Computed values

At the Boltzmann equation in PET-OMat, on a structure that the potential relaxed and DFT didn't level, Ni$_{3}$NaO$_{6}$ (C2/m, no. 12) (temperature: 300) shows an average fractional linewidth Γ/ω at T = 300 K from the phonon BTE with an ML potential of 1.84 %, a relative coherence contribution to the lattice thermal conductivity at 300 K (BTE, machine-learned potential) of 3.58 %, a τ$_{4ph}$⁻¹/τ$_{tot}$⁻¹ for heat-carrying phonons at T = 300 K (machine-learned potential, Boltzmann equation) of 7.5 % and a MLIP-BTE mean free path Λ$_{50}$ at 50% thermal conductivity accumulation at 300 K of 12.8 nm.